crystal & symmetry & case & method & remark & result \\
\hline
formation of Rh(SiH2Cl)Cl2 from RhCl3 and SiH2 via gas-phase insertion & - & - & transition-state theory with Eckart tunneling on ωB97M-V//ωB97X-D3(BJ) & this method missed its lab check on rates; in ωB97M-V at 300 °C it's limited by collisions, so only an upper bound; a ground state's spin is unsure; needs a change of spin, so may be far slower; overstated, as the saddle lies below the reactants; may be far slower at low pressure & log₁₀ reaction probability per collision (100 °C, singlet surface, high-pressure limit) 0.0; log₁₀ reaction probability per collision (200 °C, singlet surface, high-pressure limit) 0.0; log₁₀ reaction probability per collision (300 °C, singlet surface, high-pressure limit) 0.0; log₁₀ reaction probability per collision (400 °C, singlet surface, high-pressure limit) 0.0 \\
germanium (space group Fd-3m) substitutionally doped with gallium to 6.8×10²⁰ atoms/cm³ (1.56 atomic percent) & - & periodically repeated neutral dopants, lattice constants fixed at the undoped r2SCAN values, no SOC, L-point conduction band edge & TASK on r²SCAN geometries & not checked against measurements & hole Fermi energy (Ev − EF) with the acceptors replaced by host atoms and their holes compensated by jellium 0.360 eV \\
Ir(111)-(2×2) with 0.25 ML of O in fcc sites & - & O atom (in C2H5O; bonded to C, and to Ir of the surface) of reacted Si(OEt)4 (split into C6H15O3Si (on Ir and O) and C2H5O (on Ir)), surface concentration Γ = 0.98 nm⁻² & r²SCAN on r²SCAN+rVV10 geometries & other products may be lower & Bader charge on O in the ground state -0.98 e; Bader charge of O with the core hole (hole charge included) -0.68 e; number of electrons gained by the adsorbate on core-hole formation from Bader analysis, which overestimates the charge transfer 0.64 \\
substitutional F at the O site in a-InGaZnO with In:Ga:Zn = 1:1:4 & - & O site with d(O–Ga) = 1.82 Å and d(O–Zn) = 1.90, 1.94 Å in the defect-free cell, εF at CBM, μ = ½E(F2) and ½E(O2) & HSE06 (relaxed in HSE06) & a learned potential made the glass; not checked against measurements; one site in one model & defect formation energy E^f[X^q] for q = +1 -0.38 eV; defect formation energy E^f[X^q] for q = -1 0.32 eV \\
β-Si3N4 & - & (B(Si) + P(Si)) complex, charge +1, spin 1/2, about C1 symmetry, nucleus: Si with 4 N at 1.72 to 1.82 Å, 1.82 Å from the atom with the most spin & PBEsol on HSE06 geometries & - & atomic spin population (Voronoi partitioning) 0.001 electrons \\
Pca2₁ Hf0.5Zr0.5O2 with 6.25% Al on cation sites, compensated by vacancies on 1.56% of O sites & - & (001) layer biaxially strained by +1%, one Hf15Zr15Al2O63 quasirandom cell, no configurational averaging & r²SCAN+rVV10 & not checked against measurements & average clamped static dielectric constant 25.9; static dielectric constant perpendicular to the film plane at constant strain 29.6; mean optical dielectric constant 4.78; εa at fixed strain (static, long axis) 20.5; static dielectric tensor component ε22 at constant strain 27.7; εc at fixed strain (static, polar axis) 29.6 \\
α-quartz SiO2 & - & (As(Si) + F(O)) complex, charge +1, spin 1/2, about C1 symmetry, nucleus: O with 2 Si at 1.64 Å, 2.59 Å from the atom with the most spin & HSE06 & this charge is never the stable one & ¹⁷O Fermi contact term -81.4 MHz; oxygen-17 anisotropic hyperfine constant b, defined by A∥ = a + 2b -17.8 MHz; atomic spin population (Voronoi partitioning) 0.115 electrons; PAW-sphere s spin population of the atom 0.010 electrons; spin-up minus spin-down p occupation in the atom's PAW sphere 0.087 electrons \\
a vacancy of S beside a vacancy of S in the same plane in free-standing monolayer 1T-SnS2 & - & - & rev-vdW-DF2 & such values missed their lab check & ε(-/2-) − Ev 2.17 eV; Ec − ε(-/2-) -0.69 eV; ε(-1/-2) − E_vac -4.77 eV \\
an O vacancy near the interface of monoclinic HfO2(001) on amorphous SiO2 & - & 6.0 Å into the amorphous SiO2 from interface 1, total charge 0, reaction: Si-Si + H2 → Si-H + H-Si & HSE06 & one path at one site in one model; an end point may not be fully relaxed; the path dips below its start; the reactants have a lower arrangement; not checked against measurements & ETS − EIS 2.49 eV; reaction energy -0.02 eV \\
the reaction SiH2N(CH3)2* → SiHN(CH3)2* + H* on Si-terminated NbSi2(10-12) & - & - & r²SCAN+rVV10//rev-vdW-DF2 & not checked against measurements & reaction energy E_rxn, non-interacting separate adsorbates -0.18 eV \\
Rh(acac)3 adsorbed on Rh(111) precovered with 0.6 acac per nm² & - & 1.57 nm² cell, acac: acetylacetonate & RPBE//rev-vdW-DF2 & the same calculation in rev-vdW-DF2 missed its lab check on clean surfaces & ΔE_ads (negative for stable adsorption) 1.95 eV; E_ads − E_ads(clean surface), positive if weaker 0.40 eV \\
non-crystalline In–Ga–Zn oxide with [In]:[Ga]:[Zn] = 2:1:1 & - & O atom (bonded to 2 In and 1 Zn; to 3 In and 1 Zn without the defect; 2.07 Å from the defect) at interstitial H (charge -1; as a hydroxyl; nearest metals In at 2.4 Å, In at 2.6 Å, Zn at 2.6 Å, In at 2.6 Å and In at 3.3 Å) & r²SCAN & such values missed their lab check; a learned potential made the glass; it may ionize in a larger cell; metals trap two of the electrons, and in HSE06 such forms are almost never as stable as charge +1 & electric quadrupole coupling constant C_Q of the O-17 nucleus 2.64 MHz; asymmetry ηQ of the quadrupole coupling tensor 0.57 \\
bare monoclinic HfO2(001) & - & O atom (in C5H7O2; bonded to C, and to Hf of the surface; accepting an H bond from O) of reacted acetylacetone (enol) (split into C5H7O2 (on Hf) and H (on O)), coverage 0.95 per nm² & HSE06 ΔSCF on r²SCAN+rVV10 geometries & not checked against measurements; the surface is metastable, as it has a lower form; other products may be lower & O 1s BE shift (ref. C-bonded O in Hacac gas) 0.84 eV \\
RuSi & #221 & Si randomly substituted for Ru, 6.1 defects per 100 lattice sites, i.e. 12% of the Ru sublattice, static lattice, directionally averaged & PBEsol + Kubo-Greenwood & not checked against measurements; many defects may have changed form on relaxing; not fully relaxed & ρ0 89.6 μΩ-cm; ratio of residual resistivity ρ0 to defect content 15 μΩ cm per % of sites \\
the reaction Cu(CH3N(CH3)CH2C(CH3)O)(dmap)* → Cu(dmap)* + CH3N(CH3)CH2C(CH3)O* on Al-terminated θ-CuAl2(001) & - & dmap: 1-dimethylamino-2-propoxide & harmonic transition-state theory on rev-vdW-DF2 & this method missed its lab check on barriers; an earlier saddle may be higher & lg(k_rev/s⁻¹) at 300 °C, site-normalised, unit coverages 0.6 \\
loss of one H atom from adsorbed CHNH to the Al/Sc-terminated Al3Sc(111) surface, leaving HCN* and H* & - & - & rev-vdW-DF2 & not checked against measurements & reaction energy E_rxn, non-interacting separate adsorbates 0.17 eV \\
product complex for the gas-phase ligand-exchange reaction MoO2F2 + Al(CH3)2Cl → MoO2ClF + Al(CH3)2F & - & calculated as a singlet & r²SCAN-D4//ωB97X-D3(BJ) & not checked against measurements & 298 K enthalpy referenced to the isolated reactants -121.6 kJ mol⁻¹ \\
the reaction NH3* + F* → NH2* + HF* on Si-terminated NiSi2(111) & - & - & rev-vdW-DF2 & not checked against measurements & reaction energy E_rxn, non-interacting separate adsorbates 1.34 eV \\
GaMe3 adsorbed on Si(100)-(2×1), with one OH and one H on each dimer, and every OH on the same side of the row & - & coverage 0.85 per nm², intact & r²SCAN+rVV10 & - & length of the shortest adsorbate-to-surface Ga-O bond 2.15 Å; largest Ga-C bond length change, adsorbed minus free molecule 0.029 Å \\
Ta2O5 (amorphous) & - & one Ar atom, most stable site in a single supercell, center 2.82 Å from the nearest unperturbed host atom, shortest guest–host distance d(Ar–O) = 2.92 Å & PBE0-D3(BJ) on r²SCAN+rVV10 geometries & not checked against measurements; a learned potential made the glass & incorporation energy E_inc (free-gas reference, negative means bound) 0.04 eV \\
gas-phase dissociation In(OMe)2 → In(OMe) + OCH3 & - & - & B2GP-PLYP-D3(BJ)//ωB97X-D3(BJ) & not checked against measurements & D_0 1.09 eV \\
amorphous In-Ga-Zn oxide (In:Ga:Zn = 1:1:2) & - & Zn atom (bonded to 5 O; 3.86 Å from the defect) at an O vacancy holding one H (charge -1; as H on metal; the missing O was bonded to 1 In, 1 Ga and 2 Zn; nearest metals Zn at 2.0 Å, Ga at 2.0 Å, In at 2.1 Å, Zn at 2.3 Å and Zn at 3.4 Å) & HSE06 on r²SCAN geometries & such values missed their lab check; a learned potential made the glass; it may ionize in a larger cell; metals trap two of the electrons, and in HSE06 such forms are almost never as stable as charge +1; the sign means little, as η is near 1 & C_Q(⁶⁷Zn) 22.6 MHz \\
F-terminated Ge(100)-(2×1) (one F per dimer atom) & - & etch step (*Ge)GeF3 + HF(g) → *GeH + GeF4(g) (HF breaking the last Ge-Ge back bond; once the site has reacted with 2 F2), 1.28 nm² supercell & transition-state theory on r²SCAN+rVV10 & this method missed its lab check on barriers; a higher saddle may lie on the way & decadic logarithm of the barrier-crossing frequency per vacant site in s⁻¹ from the gas at 1 Torr and 250 °C -9.0; decadic logarithm of the barrier-crossing frequency per vacant site in s⁻¹ from the gas at 1 Torr and 600 °C -4.2; log10 of the forward rate constant (s⁻¹) at 25 °C, starting from the adsorbed reactant -18.1; log10 of the forward rate constant (s⁻¹) at 250 °C, starting from the adsorbed reactant -4.9; log10 of the forward rate constant (s⁻¹) at 600 °C, starting from the adsorbed reactant 2.2 \\
gas-phase ion-pair formation e⁻ + Cu(OH)(dmap) → Cu(dmap)⁺ + OH⁻ + e⁻ & - & dmap: 1-dimethylamino-2-propoxo & r²SCAN-D4//ωB97X-D3(BJ) & not checked against measurements & thermodynamic threshold (T = 0 K) 8.68 eV \\